Calculations on O on C's site in 3C-SiC [F-43m] (charge +2, no free-carrier scattering) with HSE06 (partly with r²SCAN force constants) + T-matrix and Boltzmann transport (remark: the same calculation in r2SCAN missed its lab check on dopants that give free carriers; the defect's scattering is probably a little low; may not be converged in the phonon mesh) yield a lattice thermal conductivity at 300 K (1e17 defects/cm³) of 540 W/(m K), a lattice thermal conductivity at 300 K (1e18 defects/cm³) of 531 W/(m K), a lattice thermal conductivity at 300 K (1e19 defects/cm³) of 473 W/(m K), a lattice thermal conductivity at 300 K (1e20 defects/cm³) of 303 W/(m K) and a lattice thermal conductivity at 300 K (1e21 defects/cm³) of 143 W/(m K). Calculations on a Zr-for-Zn substitution in ZnInGaO4 [R3m] (orientationally averaged, ordered configuration, +2 charge state, without scattering by free carriers) with PBEsol (partly with r²SCAN force constants) + T-matrix and Boltzmann transport (remark: the same calculation in r2SCAN missed its lab check on dopants that give free carriers; the defect's scattering is probably a little low; the real, disordered material conducts heat much less well) yield a lattice thermal conductivity at 300 K (1e17 defects/cm³) of 23.2 W/(m K), a lattice thermal conductivity at 300 K (1e18 defects/cm³) of 23.2 W/(m K), a lattice thermal conductivity at 300 K (1e19 defects/cm³) of 22.9 W/(m K), a lattice thermal conductivity at 300 K (1e20 defects/cm³) of 20.6 W/(m K) and a lattice thermal conductivity at 300 K (1e21 defects/cm³) of 13.3 W/(m K).